With r2SCAN meta-GGA, we obtain for orthorhombic I6KPb2Tl [Amm2] (1/1 SL) a mean K–neighbor distance (8 nearest neighbors) of 3.730 Å.